Computed values

| Compound | Space group | System | Functional | Remark | Result |
|---|---|---|---|---|---|
| CaCdO2 | Fd-3m | - | r2SCAN+rVV10 | - | modulus of elasticity in shear 62 GPa; modulus of elasticity in tension 160 GPa |
| Sr5Au2O7 | #12 | - | r²SCAN | - | modulus of elasticity in shear 40 GPa; modulus of elasticity in tension 105 GPa |
| Nb11FeSi24 | #21 | - | r²SCAN | - | E_f -0.47 eV atom⁻¹ |
| Ta2WC3 | Pnma | - | r²SCAN | - | E_f -0.46 eV atom⁻¹ |
| GeTa4O12 | #82 | - | r²SCAN | - | E_f -2.86 eV atom⁻¹ |
| KW5ReAsTe7 | #1 | - | a learned potential, on a structure that the potential relaxed and DFT didn't | - | mean atomic volume of the structure optimised with a machine-learned potential and not with DFT 24.77 A^3/atom; ΔEf with both energy and relaxation from an ML potential instead of DFT -0.140 eV atom⁻¹; ΔE_MLIP vs. competing phases (MLIP-relaxed, not DFT-relaxed) 100 meV/atom |
| NaBC | #64 | - | r²SCAN | - | modulus of elasticity in shear 80 GPa; modulus of elasticity in tension 193 GPa |
| Ca3GaN3 | #176 | - | r²SCAN | - | ⟨γ⟩_Wulff 0.96 J/m²; proportion of the equilibrium particle surface occupied by the dominant facet type 39 %; flatness of the Wulff construction 1.52; elongation of the Wulff shape 1; degree of sphericity of the equilibrium crystal habit 0.88; E_form (5 nm NP) -0.833 eV atom⁻¹ |
| Li3Ta8Ir8Al3Sn5 | #160 | (11-20)-oriented surface | r²SCAN | - | WF 4.16 eV |
| ordered Sn0.25Ge0.75 | #115 | - | r²SCAN | - | compression modulus 61 GPa |
| Mg2Pd2In | #127 | (201)-oriented surface | RPBE | - | RPBE-calculated carbon adsorption energy ΔE_C* 3.66 eV; ΔE_ads(CH3) at the RPBE level 1.00 eV; RPBE adsorption energy of C relative to that of CH3 2.66 eV |
| Ca2Sc8N9 | #166 | interstitial He (He_i) | r²SCAN | in a cell of 57 atoms | binding energy (BE) of one additional He atom -1.06 eV; ΔV on adding one He atom 5.3 Å3 |
| LaBiO4 | #4 | - | r²SCAN | - | ρ 7.57 g/cm3; formation energy ΔEcp relative to the most competing phases 20 meV/atom; cohesive energy per atom 5.08 eV atom⁻¹ |
| LiZnGaAs2 | #115 | - | r²SCAN | - | V/N 19.5 A^3/atom |
| MgTi2B6 | #12 | - | r²SCAN | - | V/N 8.8 A^3/atom |
| BaPtAl3 | #107 | (112)-oriented surface | r²SCAN | - | surface energy γ 0.86 J/m² |
| W7Sb4Se14 | P-3 | - | r2SCAN+D4 | - | E_f -0.48 eV atom⁻¹ |
| Ca9In3O2 | #12 | - | r²SCAN | - | elongation of the Wulff shape 1.04; flatness of the Wulff construction 1.02; ⟨γ⟩_Wulff 0.76 J/m²; E_form (5 nm NP) -1.062 eV atom⁻¹; degree of sphericity of the equilibrium crystal habit 0.96 |
| W10Hg3Si16 | #139 | - | r2SCAN+rVV10 | - | ρ 11.39 g/cm3; formation energy ΔEcp relative to the most competing phases 92 meV/atom; cohesive energy per atom 5.82 eV atom⁻¹; D(EF) 0.27 per eV per atom |
| Hf2Ti2N3 | #12 | - | r²SCAN | - | net spin moment 0.00 μ_B/atom |
| Fe2(SeO3)2(SeO4) | #15 | - | r2SCAN+U | - | E_f -1.11 eV atom⁻¹ |
| Zr8Pb5C6 | #160 | - | r²SCAN | - | E_f -0.76 eV atom⁻¹ |
| MgZrS3 | #12 | neutral S vacancy (V_S) | r2SCAN+rVV10 | - | net magnetic moment of the vacancy supercell relative to the pristine supercell 0.00 μB |
| HfRu8Si7 | #221 | - | r²SCAN | - | ρ 9.52 g/cm3; formation energy ΔEcp relative to the most competing phases 33 meV/atom; cohesive energy per atom 6.26 eV atom⁻¹; D(EF) 0.16 per eV per atom |